## BH2OH* on Mo(321)
detailed balance with unit sticking on rev-vdW-DF2 results
remark: this method missed its lab check on binding energies
common logarithm of the desorption rate coefficient k_des in s⁻¹ at 200 °C: -4.9
common logarithm of the desorption rate coefficient k_des in s⁻¹ at 300 °C: -1.0
common logarithm of the desorption rate coefficient k_des in s⁻¹ at 400 °C: 1.7